Calculated properties

formula  symmetry  lab value  functional  remark  ΔE_f [eV/atom]
vanadium pentafluoride  Pnma  formation enthalpy = -2.558 eV/atom (orthorhombic)  optB88-vdW//rev-vdW-DF2  not checked against measurements; has imaginary modes  -2.85
tetragonal pentamolybdenum trisilicide  -  formation enthalpy = -310 kJ/mol (tetragonal, 298 K)  optB88-vdW//rev-vdW-DF2  -  -0.30